Sn4Ge7C5 (Pm) by DFT (PBEsol) => volume 18.0 Å³ per atom
MgPt5Sn (P4/mmm) by r2SCAN meta-GGA => formation energy -0.52 eV per atom
Fe2AsTe (P63/mmc) by DFT (PBEsol) => lowest optical phonon at the zone centre (negative if imaginary) 82.39 cm⁻¹
Ta4Ni3 (P6/mmm) by BEEF-vdW => density of states within about 0.2 eV of the Fermi level 0.952 states/eV per atom